Computed values

With r²SCAN, we obtain for triclinic Cs$_2$KPb$_2$Cl$_8$ (space group P$\bar{1}$) (remark: doubtful: the average over energy may be far from the value at the Fermi level itself, and can even change the other way) a density of states within about 0.4 eV of the Fermi level of 0.272 states/eV per atom.
Calculations on orthorhombic Sr$_2$Cu$_2$O$_5$ (space group Pbam) (-2% uniaxial strain along [001]) with r²SCAN yield a density of states within about 0.4 eV of the Fermi level of 0.375 states/eV per atom, an energy relative to the unstrained cell of 2.265 meV/atom and a uniaxial stress, positive in tension of -3.445 GPa.
Calculations on monoclinic Au$_8$InSn$_2$ (space group C2/m) (-2.25% biaxial strain in the (001) plane, other dimensions held) with PBEsol yield a density of states within about 0.4 eV of the Fermi level of 0.319 states/eV per atom, an energy relative to the unstrained cell of 16.63 meV/atom and a mean in-plane stress, positive in tension of -6.801 GPa.
With HSE06, we obtain for MnNi2In3 (space group P4/mmm) (at 4.5 GPa) a density of states within about 0.4 eV of the Fermi level of 0.293 states/eV per atom and a largest spin moment on one atom of 4.294 μB.
With HSE06, we obtain for tetragonal FeNi$_{12}$Ag$_3$ (space group P4/mmm) (remark: doubtful: the cells may be in different spin or electronic states, so their differences needn't come from the stated change) a density of states within about 0.4 eV of the Fermi level of 0.401 states/eV per atom, a spin polarisation near the Fermi level of -47.15 % and a largest spin moment on one atom of 3.445 μB.
Calculations on tetragonal Ca$_3$V$_2$O$_7$ (space group I4/mmm) with r2SCAN+rVV10 yield a density of states within about 0.4 eV of the Fermi level of 0.293 states/eV per atom.
With HISS, we obtain for tetragonal La$_4$SbS$_7$ (space group P$\bar{4}$m2) (on the lattice of La4AsS7) a density of states within about 0.4 eV of the Fermi level of 0.167 states/eV per atom.
Calculations on Rh8Li3ZnGe4 (space group I4/mmm) with LDA yield a density of states within about 0.4 eV of the Fermi level of 0.274 states/eV per atom.
With HSE06, we obtain for Os9O10 (space group P-1) a density of states within about 0.4 eV of the Fermi level of 0.384 states/eV per atom.
With HISS, we obtain for YMn3In9 (space group C2/m) a density of states within about 0.4 eV of the Fermi level of 0.359 states/eV per atom, a spin polarisation near the Fermi level of -17.85 % and a largest spin moment on one atom of 4.206 μB.
With SCAN, we obtain for hexagonal MgNi$_2$Te$_3$ (space group P6$_3$22) (-1.6% biaxial strain in the (0001) plane) a density of states within about 0.4 eV of the Fermi level of 0.572 states/eV per atom.
With SOGGA11, we obtain for rhombohedral In$_4$Ga$_3$N$_6$Sb (space group R3m) a density of states within about 0.4 eV of the Fermi level of 0.102 states/eV per atom.